Calculated properties

Calculations on the Gd3AlO6(110) surface (No. 36) (O-terminated, with Gd, O and Al beneath) with r²SCAN yield a moment within spheres of topmost atoms (Gd) of 6.77 μB.
Calculations on a disordered solid solution of Cu2MgSiSe3S (No. 31) with HSE yield a calculated band gap with spin-orbit coupling of 2.32 eV and a calculated gap bowing of 0.10 eV.
With r²SCAN with HSE06 band edges, we obtain for the point defect Si_Al in CuAu-ordered Ga0.5Al0.5N (No. 115) (in the growth that favours it most) a formation energy with Fermi level in mid gap of -0.45 eV.
Calculations on the Y5Pt3(10-11) surface (No. 193) (YPt-terminated, with Y beneath) with r²SCAN yield a work function of 3.13 eV.